Formula	Space group	Theory	Result
Mn2UPuO8	Cmmm	r2SCAN+U	total magnetic moment per atom 1.0 μB/atom
K$_{2}$CaNpTe$_{4}$	P2/m, #10	r2SCAN+rVV10	m$_{h}$* (∥ b) 0.49 m₀; effective hole mass along a direction tilted 8° from the normal to the b–c plane 2.0 m₀; valence-band hole effective mass at an angle of 8° to c 5.1 m₀
Mg$_{3}$RhPd$_{2}$	P4/mmm, #123	DFT-r2SCAN	shortest Mg–Rh bond length 2.67 angstrom; shortest Mg–Pd bond length 2.72 angstrom
K$_{3}$Ba$_{2}$RuO$_{6}$	C2/m, #12	DFT-HSE06	computed direct band gap 2.97 eV
RaAu$_{2}$O$_{4}$	I4$_{1}$/a, #88	DFT-r2SCAN	computed direct band gap 1.86 eV; computed band gap with SOC 1.76 eV
C10H26Co3N4O20P4	P-1	r2SCAN+U+rVV10	mean Bader atomic volume of nitrogen 11.5 Å^3; mean Bader atomic volume of hydrogen 3.4 Å^3; mean Bader atomic volume of cobalt 9.3 Å^3; mean Bader atomic volume of carbon 9.1 Å^3; mean Bader atomic volume of phosphorus 3.5 Å^3; mean Bader atomic volume of oxygen 15.6 Å^3
LaGaSe$_{2}$	C2, #5	r2SCAN+rVV10 shifted to the HSE06 gap	computed blueshift of the absorption onset from the bandgap 1.15 eV; photon energy at which the direct absorption coefficient reaches 10 μm⁻¹ 1.82 eV; direct contribution to the absorption coefficient at 589 nm 20 per μm; ideal solar conversion efficiency of a 0.5 micron thick PV cell without phonon-assisted absorption 4.4 %
CsRbCa$_{2}$Sb$_{2}$	P4mm, #99	r2SCAN+rVV10	in-plane electron effective mass m*$_{ab}$ 1.1 m₀; c-axis electron effective mass 0.42 m₀
FeRh$_{4}$Ir	Pmmm, #47	DFT-r2SCAN	DOS at the Fermi level (SOC included) 1.24 per eV per atom; atomization energy per atom with SOC 5.38 eV per atom
MgRhZn6	P6/mmm	DFT-r2SCAN	real relative permittivity (n² − k²) at 633 nm -6.6; imaginary part of the dielectric function at 633 nm 30
BaMnPdAs$_{2}$	I-4m2, #119	DFT-r2SCAN	Bader partial charge averaged over Ba sites 1.34 e; Bader partial charge averaged over Mn sites 0.85 e; Bader partial charge averaged over Pd sites -0.38 e; Bader partial charge averaged over As sites -0.91 e
CsTlCuCl$_{6}$	C2, #5	r2SCAN+rVV10	local magnetic moment on Cu 0.58 μ_B
CaEuPBr	R3m, #160	DFT-HSE06	computed direct band gap 1.40 eV
C$_{15}$H$_{10}$Cl$_{2}$N$_{2}$O$_{2}$	P-1, #2	r2SCAN+rVV10	ΔE(VB1–VB2) 0.00 eV
LaRhSi2	Pnma	DFT-r2SCAN	Fermi-level density of states 0.44 per eV per atom
Ba8RhPdAu2	P2/m	DFT-r2SCAN	volumetric mass density 5.13 g/cm³
YFeB4	Pbam	DFT-r2SCAN	mean Bader atomic volume of yttrium 12.3 Å^3; mean Bader atomic volume of iron 9.9 Å^3; mean Bader atomic volume of boron 8.8 Å^3
HfTi$_{5}$Al$_{3}$	P6$_{3}$/mcm, #193	DFT-r2SCAN	DOS at the Fermi level (SOC included) 1.00 per eV per atom; atomization energy per atom with SOC 4.78 eV per atom
Nb$_{2}$BAs	P6$_{3}$/mmc, #194	DFT-r2SCAN	Fermi-level density of states 0.29 per eV per atom
K7ZrP4	Pmn21	DFT-HSE06	computed direct band gap 0.32 eV
Y$_{3}$RhZn$_{2}$	Cmmm, #65	DFT-r2SCAN	Fermi-level density of states 0.55 per eV per atom
Pd2AgAu	I4/mmm	DFT-r2SCAN	shortest Pd–Ag bond length 2.83 angstrom; shortest Pd–Au bond length 2.83 angstrom
La$_{2}$MgZn$_{4}$Si$_{3}$	P-4m2, #115	DFT-r2SCAN	Bader partial charge averaged over La sites 1.42 e; Bader partial charge averaged over Mg sites 1.47 e; Bader partial charge averaged over Zn sites -0.39 e; Bader partial charge averaged over Si sites -0.91 e
Ba$_{3}$TiMo$_{2}$O$_{9}$	C2, #5	r2SCAN+U	C44 99.8 GPa; C55 106 GPa; C66 97.7 GPa; C15 11.9 GPa; C25 -3.2 GPa; C35 4.5 GPa
Bi$_{4}$O$_{4}$ICl$_{3}$	P4mm, #99	r2SCAN+rVV10	in-plane electron effective mass m*$_{ab}$ 0.29 m₀; c-axis electron effective mass 1.5 m₀
ZrVB2	Amm2	DFT-r2SCAN	real relative permittivity (n² − k²) at 633 nm 5.1; imaginary part of the dielectric function at 633 nm 21
In2TeSe4	I4/m	r2SCAN+rVV10	number of electrons in occupied 5s states per In atom 1.0; occupied In 5s band centre relative to the VBM -5.75 eV; number of electrons in occupied 5p states per In atom 1.6; number of electrons in occupied 5s states per Te atom 2.0; occupied Te 5s band centre relative to the VBM -9.96 eV; number of electrons in occupied 5p states per Te atom 3.7
NaCu2PdCl6	R-3	DFT-HSE06	computed band gap in one spin channel 2.24 eV
Ba$_{2}$Pd(PO$_{4}$)$_{2}$	C2/m, #12	DFT-HSE06	computed direct band gap 3.60 eV; computed band gap with SOC 3.58 eV
Tl$_{2}$BiW$_{3}$O$_{12}$	R-3m, #166	DFT-r2SCAN	DOS at the Fermi level (SOC included) 0.16 per eV per atom
YHf3Ir2	Pmc21	DFT-r2SCAN	shortest Hf–Ir bond length 2.63 angstrom; shortest Y–Ir bond length 2.79 angstrom
NaTl2RhCl6	#225	r2SCAN+rVV10	mean Bader atomic volume of sodium 8.2 Å^3; mean Bader atomic volume of thallium 31.0 Å^3; mean Bader atomic volume of rhodium 12.8 Å^3; mean Bader atomic volume of chlorine 27.2 Å^3